First-principles data

Compound, Space group, Case, Functional, Remark, Result
CsLaO2, R-3m, -, MACE-MPA-0 (machine-learned potential), -, C44 17.80 GPa; Poisson's ratio (Voigt–Reuss–Hill average) 0.277; longitudinal wave speed cL in a polycrystal 4.150 km/s; S-wave velocity of the polycrystalline material 2.305 km/s; Debye temperature (elastic) 273.7 K
CrFe5In2, I4/mmm, -, r²SCAN, doubtful, C44 52.05 GPa; maximum atom-resolved spin moment 2.949 μ_B
Zn2SnSe4, I-42m, -, SevenNet-0 (machine-learned potential), -, C44 19.41 GPa; Poisson's ratio (Voigt–Reuss–Hill average) 0.289; longitudinal wave speed cL in a polycrystal 3.120 km/s; S-wave velocity of the polycrystalline material 1.699 km/s; Debye temperature (elastic) 188.8 K
Mg2CuAlS4, I-42m, -, MACE-MPA-0 (machine-learned potential), -, C44 32.02 GPa; Poisson's ratio (Voigt–Reuss–Hill average) 0.333; longitudinal wave speed cL in a polycrystal 5.959 km/s; S-wave velocity of the polycrystalline material 2.979 km/s; Debye temperature (elastic) 361.1 K
Ga2AlAs2Sb, P3m1, -, GAM, -, C44 28.36 GPa; Poisson's ratio (Voigt–Reuss–Hill average) 0.218; empirically estimated Vickers hardness 5.016 GPa; longitudinal wave speed cL in a polycrystal 4.514 km/s; S-wave velocity of the polycrystalline material 2.710 km/s; Debye temperature (elastic) 298.2 K
CaAu4In2Sn, R-3m, -, PET-OMat-S (machine-learned potential), -, C44 6.56 GPa; Poisson's ratio (Voigt–Reuss–Hill average) 0.439; longitudinal wave speed cL in a polycrystal 2.512 km/s; S-wave velocity of the polycrystalline material 0.827 km/s; Debye temperature (elastic) 99.74 K
MgCdCu3Ga, P6_3mc, -, PET-OMAD-S (machine-learned potential), -, C44 43.46 GPa; Poisson's ratio (Voigt–Reuss–Hill average) 0.282; longitudinal wave speed cL in a polycrystal 4.639 km/s; S-wave velocity of the polycrystalline material 2.555 km/s; Debye temperature (elastic) 348.6 K
potassium acid fluoride (KHF2), P6_3/mmc, lattice parameters set to TlHF2 values, SevenNet-0 (machine-learned potential), -, C44 4.86 GPa; Poisson's ratio (Voigt–Reuss–Hill average) 0.222; longitudinal wave speed cL in a polycrystal 3.505 km/s; S-wave velocity of the polycrystalline material 2.096 km/s; Debye temperature (elastic) 254.5 K
MoMn3Pd12, P4/mmm, -, SevenNet-0 (machine-learned potential), -, C44 62.30 GPa; Poisson's ratio (Voigt–Reuss–Hill average) 0.351; longitudinal wave speed cL in a polycrystal 4.162 km/s; S-wave velocity of the polycrystalline material 1.996 km/s; Debye temperature (elastic) 268.8 K
Sr2CdZnO2Te2, P3m1, -, MACE-MPA-0 (machine-learned potential), -, C44 15.56 GPa; Poisson's ratio (Voigt–Reuss–Hill average) 0.289; longitudinal wave speed cL in a polycrystal 3.450 km/s; S-wave velocity of the polycrystalline material 1.878 km/s; Debye temperature (elastic) 212.1 K
GaAl4N2As3, I-4m2, -, HSE06, -, C44 72.97 GPa; Poisson's ratio (Voigt–Reuss–Hill average) 0.267; empirically estimated Vickers hardness 8.838 GPa; longitudinal wave speed cL in a polycrystal 6.585 km/s; S-wave velocity of the polycrystalline material 3.712 km/s; Debye temperature (elastic) 479.8 K
Be2CdZn2Se5, I-4m2, -, PET-OMat-S (machine-learned potential), -, C44 35.40 GPa; Poisson's ratio (Voigt–Reuss–Hill average) 0.287; longitudinal wave speed cL in a polycrystal 4.457 km/s; S-wave velocity of the polycrystalline material 2.434 km/s; Debye temperature (elastic) 288.1 K
CsRb2TcO4, I-4, -, PET-OMat-S (machine-learned potential), -, C44 7.24 GPa; Poisson's ratio (Voigt–Reuss–Hill average) 0.364; longitudinal wave speed cL in a polycrystal 3.039 km/s; S-wave velocity of the polycrystalline material 1.404 km/s; Debye temperature (elastic) 163.7 K
NiV2Si2, P4/mbm, -, SevenNet-0 (machine-learned potential), -, C44 88.77 GPa; Poisson's ratio (Voigt–Reuss–Hill average) 0.347; longitudinal wave speed cL in a polycrystal 7.294 km/s; S-wave velocity of the polycrystalline material 3.529 km/s; Debye temperature (elastic) 507.5 K
BaRhAsO6, P-31c, -, MACE-MPA-0 (machine-learned potential), -, C44 29.32 GPa; Poisson's ratio (Voigt–Reuss–Hill average) 0.331; longitudinal wave speed cL in a polycrystal 5.462 km/s; S-wave velocity of the polycrystalline material 2.743 km/s; Debye temperature (elastic) 370.7 K
HfCuSi2, P4/nmm, -, HISS, -, C44 129.5 GPa; Poisson's ratio (Voigt–Reuss–Hill average) 0.233; longitudinal wave speed cL in a polycrystal 5.761 km/s; S-wave velocity of the polycrystalline material 3.400 km/s; Debye temperature (elastic) 454.5 K